Crystal & Symmetry & System & Theory & Remark & Result \\
\hline
bare Mo(110) surface & - & F atom (bonded to C, and to Mo of the surface; F-C 1.54 Å, F-surface Mo 2.28 Å) of intact adsorbed hexafluorobutadiene, surface coverage 0.89 nm⁻² & r2SCAN ΔSCF on r2SCAN+rVV10 geometries & not checked against measurements; at best metastable, as a reacted form is lower & core-level F 1s binding-energy shift (relative to F bonded to C in gaseous C4F6, 1.35 Å from its heavy neighbour, after adding the adsorbate-free surface's work function) -4.27 eV; initial-state part of the F 1s shift (relative to F bonded to C in gaseous C4F6, 1.35 Å from its heavy neighbour, after adding the adsorbate-free surface's work function) -0.37 eV; final-state (screening) part of the F 1s shift (relative to F bonded to C in gaseous C4F6, 1.35 Å from its heavy neighbour, after adding the adsorbate-free surface's work function) -3.90 eV \\
clean (110)-oriented RuAl surface & - & F atom (in F5Mo; bonded to Mo, and to Al of the surface; F-Mo 2.20 Å, F-surface Al 1.83 Å; one of 2 alike) of reacted MoF6 (split into F5Mo (on Al and Ru) and F (on Al and Ru)), surface coverage 1.00 nm⁻² & PBEsol ΔSCF on r2SCAN+rVV10 geometries & not checked against measurements; other products may be lower & core-level F 1s binding-energy shift (relative to F bonded to Mo in gaseous MoF6, after adding the adsorbate-free surface's work function) -3.78 eV \\
β-Si3N4(0001) with 6.0 NH2 and 6.0 NH per nm² & - & F atom (bonded to B; one of 3 alike) of intact adsorbed BF3, coverage 0.67 per nm² & PBEsol ΔSCF on r2SCAN+rVV10 geometries & not checked against measurements & core-level F 1s binding-energy shift (relative to F bonded to B in gaseous BF3) -5.05 eV \\
bare a-InGaZnO$_{4}$ surface & - & F atom (bonded to Mo, and to Zn of the surface) of intact adsorbed MoF6, surface coverage 0.86 nm⁻² & r2SCAN ΔSCF on r2SCAN+rVV10 geometries & not checked against measurements; one small patch, and a learned potential made the glass; partly dissociated, with a bond stretched by over 18%; a bond of the surface opens & core-level F 1s binding-energy shift (relative to F bonded to Mo in gaseous MoF6) -2.26 eV; initial-state part of the F 1s shift (relative to F bonded to Mo in gaseous MoF6) -1.12 eV; final-state (screening) part of the F 1s shift (relative to F bonded to Mo in gaseous MoF6) -1.14 eV \\
clean (110)-oriented NiAl surface & - & F atom (bonded to C; one of 2 alike) of intact adsorbed CF2, surface coverage 1.08 nm⁻² & r2SCAN ΔSCF on r2SCAN+rVV10 geometries & not checked against measurements; at best metastable, as a reacted form is lower & core-level F 1s binding-energy shift (relative to F bonded to C in gaseous CF2, after adding the adsorbate-free surface's work function) -3.86 eV; initial-state part of the F 1s shift (relative to F bonded to C in gaseous CF2, after adding the adsorbate-free surface's work function) -0.15 eV; final-state (screening) part of the F 1s shift (relative to F bonded to C in gaseous CF2, after adding the adsorbate-free surface's work function) -3.71 eV \\
α-quartz SiO$_{2}$ & P3$_{2}$21 & fluorine substitutional on oxygen complexed with a carbon substitutional on silicon ($\mathrm{F_{O}}$–$\mathrm{C_{Si}}$), charge -1, atom: F with 1 Si at 1.66 Å, part of the defect & HSE06 ΔSCF on r2SCAN geometries & such values missed their lab check, which had only other elements & core-level F 1s binding-energy shift (relative to F on O's site at charge +1) -6.44 eV \\
bare monoclinic HfO2(-111) & - & F atom (bonded to Hf of the surface) of reacted MoF6 (split into F5Mo (on Hf and O) and F (on Hf)), coverage 0.76 per nm² & r2SCAN ΔSCF on r2SCAN+rVV10 geometries & not checked against measurements; other products may be lower & core-level F 1s binding-energy shift (relative to F bonded to Mo in gaseous MoF6) -4.05 eV; initial-state part of the F 1s shift (relative to F bonded to Mo in gaseous MoF6) -2.98 eV; final-state (screening) part of the F 1s shift (relative to F bonded to Mo in gaseous MoF6) -1.07 eV \\
bare NiSi(010), in the setting Pnma, whose b is the shortest axis & - & F atom (bonded to W; F-W 1.87 Å) of intact adsorbed WF6, coverage 0.89 per nm² & RPBE ΔSCF on r2SCAN+rVV10 geometries & not checked against measurements; the thin slab distorts; the surface is metastable, as it has a lower form; partly dissociated, with a bond stretched by over 18%; at best metastable, as a reacted form is lower & core-level F 1s binding-energy shift (relative to F bonded to W in gaseous WF6, after adding the adsorbate-free surface's work function) -4.39 eV \\
bare Ir(111) & - & F atom (bonded to Ir of the surface) of the adsorbed product of the step MoF6 → MoF5* + F*, coverage 0.98 per nm² & RPBE ΔSCF on r2SCAN+rVV10 geometries & not checked against measurements; the product may have lower forms & core-level F 1s binding-energy shift (relative to F bonded to Mo in gaseous MoF6, after adding the adsorbate-free surface's work function) -5.69 eV \\
bare W(110) & - & F atom (in F5W; bonded to W) of the adsorbed product of the step WF6 → WF5* + F*, coverage 0.88 per nm² & RPBE ΔSCF on r2SCAN+rVV10 geometries & not checked against measurements; the product may have lower forms & core-level F 1s binding-energy shift (relative to F bonded to W in gaseous WF6, after adding the adsorbate-free surface's work function) -5.30 eV \\
a-Al$_{2}$O$_{3}$ (7.2 OH/nm²) & - & F atom (bonded to C) of intact adsorbed CH2F2, surface coverage 0.90 nm⁻² & PBEsol ΔSCF on r2SCAN+rVV10 geometries & not checked against measurements; one small patch, and a learned potential made the glass; the surface is metastable, as it has a lower form & core-level F 1s binding-energy shift (relative to F bonded to C in gaseous CH2F2) -0.19 eV \\
bare Rh(111) surface & - & F atom (bonded to S; one of 2 alike) of intact adsorbed SF4, surface coverage 1.01 nm⁻² & r2SCAN ΔSCF on r2SCAN+rVV10 geometries & not checked against measurements & core-level F 1s binding-energy shift (relative to F bonded to S in gaseous SF4, 1.56 Å from its heavy neighbour, after adding the adsorbate-free surface's work function) -5.17 eV; initial-state part of the F 1s shift (relative to F bonded to S in gaseous SF4, 1.56 Å from its heavy neighbour, after adding the adsorbate-free surface's work function) -1.69 eV; final-state (screening) part of the F 1s shift (relative to F bonded to S in gaseous SF4, 1.56 Å from its heavy neighbour, after adding the adsorbate-free surface's work function) -3.48 eV \\
bare Ru(0001) surface & - & F atom (bonded to C; F-C 1.35 Å; one of 3 alike) of intact adsorbed hexafluoroacetylacetone (enol), surface coverage 0.99 nm⁻² & RPBE ΔSCF on r2SCAN+rVV10 geometries & not checked against measurements & core-level F 1s binding-energy shift (relative to F bonded to C in gaseous Hhfac, 1.35 Å from its heavy neighbour, after adding the adsorbate-free surface's work function) -2.22 eV \\
CaF$_{2}$ & Fm$\bar{3}$m & lanthanum substitutional on calcium ($\mathrm{La_{Ca}}$), charge +1, atom: F with 1 La at 2.39 Å and 3 Ca at 2.40 Å, 2.4 Å from the defect & r2SCAN ΔSCF & such values missed their lab check, which had only other elements & core-level F 1s binding-energy shift (relative to the perfect crystal) 0.99 eV; initial-state part of the F 1s shift (relative to the perfect crystal) 1.14 eV; final-state (screening) part of the F 1s shift (relative to the perfect crystal) -0.15 eV \\
rutile GeO$_{2}$ & - & oxygen vacancy complexed with a fluorine substitutional on oxygen ($\mathrm{V_{O}}$–$\mathrm{F_{O}}$), charge +1, atom: F with 3 Ge at 1.87 to 2.09 Å, part of the defect & PBEsol ΔSCF on r2SCAN geometries & such values missed their lab check, which had only other elements & core-level F 1s binding-energy shift (relative to F on O's site at charge +1) -0.49 eV \\
Si0.5Ge0.5(100)-(2×1), with one H on each dimer atom & - & F atom (bonded to Si of the surface; F-surface Si 1.62 Å; one of 2 alike) of reacted ClF3 (split into Cl (on Si) and 3 × F (on Si)), coverage 0.82 per nm² & r2SCAN ΔSCF on r2SCAN+rVV10 geometries & not checked against measurements; one random arrangement of the alloy; other products may be lower & core-level F 1s binding-energy shift (relative to F bonded to Cl in gaseous ClF3, the mean over its unlike such atoms) -2.97 eV; initial-state part of the F 1s shift (relative to F bonded to Cl in gaseous ClF3, the mean over its unlike such atoms) -1.45 eV; final-state (screening) part of the F 1s shift (relative to F bonded to Cl in gaseous ClF3, the mean over its unlike such atoms) -1.52 eV \\